We ran LDA on a superlattice built from repeated rutile TiO2/SnO2 (110) bilayers (alternating 2 and 2 cation planes, zero stress) (remark: not checked against measurements) and found that its ΔE relative to 0.5 TiO2 (rutile) + 0.5 SnO2 (rutile) is 107.7 meV per formula unit.
We ran HSE06 on r2SCAN+rVV10 geometries on Sn-doped rutile TiO2 (4 Sn replacing Ti in 8 formula units) (one quasi-random structure, cell and atomic positions fully optimized) (remark: not checked against measurements) and found that its ΔE relative to 0.5 TiO2 (rutile) + 0.5 SnO2 (rutile) is 81.2 meV per formula unit.